Simulation summary

VCr4Al (space group F-43m) by DFT-r2SCAN -> NN Cr–Cr separation 2.35 Å, dNN(Cr–Al) 2.77 Å, dNN(V–Cr) 2.77 Å
CoMoF6 (space group R-3, #148) by r2SCAN+U -> dNN(Mo–F) 1.97 Å, dNN(Co–F) 2.03 Å
NaLaP4O12 (space group P2_1/c, #14) by DFT-r2SCAN -> dNN(P–O) 1.49 Å, dNN(Na–O) 2.37 Å, dNN(La–O) 2.44 Å
Li10PbSi2O10 (space group C2/m, #12) by DFT-r2SCAN -> dNN(Si–O) 1.63 Å, dNN(Li–O) 1.84 Å, dNN(Pb–O) 2.20 Å
ordered LaMg0.5Zn1.5Cu2 (space group P-4m2, #115) by DFT-r2SCAN -> dNN(Cu–Zn) 2.45 Å, dNN(Mg–Cu) 2.62 Å, dNN(La–Zn) 3.22 Å
Pt4Cu5Ag (space group Pmmm, #47) by DFT-r2SCAN -> dNN(Pt–Cu) 2.61 Å, dNN(Cu–Ag) 2.71 Å
C15H12N4OS (space group P-1, #2) by r2SCAN+rVV10 -> dNN(H–N) 1.02 Å, dNN(C–H) 1.08 Å, dNN(C–N) 1.27 Å, dNN(C–O) 1.37 Å, NN C–C separation 1.38 Å, dNN(C–S) 1.74 Å
CaAgGaF6 (space group P-31c, #163) by DFT-r2SCAN -> dNN(Ga–F) 1.90 Å, dNN(Ca–F) 2.27 Å, dNN(Ag–F) 2.47 Å
C11H13NO2 (space group C2, #5) by r2SCAN+rVV10 -> dNN(H–O) 0.98 Å, dNN(C–H) 1.08 Å, dNN(C–N) 1.33 Å, NN C–C separation 1.34 Å
Cs3UF7 (space group Cm, #8) by r2SCAN+U -> dNN(U–F) 2.20 Å, dNN(Cs–F) 2.88 Å
C11H14N2OS (space group P-1) by r2SCAN+rVV10 -> dNN(H–N) 1.03 Å, dNN(C–H) 1.08 Å, dNN(C–O) 1.23 Å, dNN(C–N) 1.33 Å, NN C–C separation 1.39 Å, dNN(C–S) 1.68 Å
Li2Mn2(SO4)3 (space group C2/c, #15) by r2SCAN+U -> dNN(S–O) 1.46 Å, dNN(Li–O) 1.97 Å, dNN(Mn–O) 2.09 Å